Calculated properties

When NiCo₄Ru (P3m1, #156) is calculated with GGA-PBEsol (remark: doubtful), the magnetocrystalline anisotropy K per atom (K > 0 for an easy axis) is -0.049 meV/atom and the uniaxial magnetocrystalline anisotropy constant Ku (positive for easy axis) is -0.712 MJ/m³. When Fe2PtPd (Pmmm) is calculated with GGA-PBEsol (remark: doubtful), the magnetocrystalline anisotropy K per atom (K > 0 for an easy axis) is -0.050 meV/atom and the uniaxial magnetocrystalline anisotropy constant Ku (positive for easy axis) is -0.602 MJ/m³.